Task: estimate the PBEsol on r2SCAN+rVV10 geometries result for an unsupported (210) nanosheet comprising 8 cationic layers of antipolar Pbca-HfO2 (indexed on a 10.0 × 5.2 × 5.0 Å cell, with 6 H2O taken up on each face per 73 Å² cell) (remark: not checked against measurements).
Answer: E − E_ref (ref.: bulk monoclinic P21/c with isolated H2O at 0 K) -72.4 meV per cation and parent-crystal ΔE vs. bulk monoclinic (P21/c) 42.3 meV per cation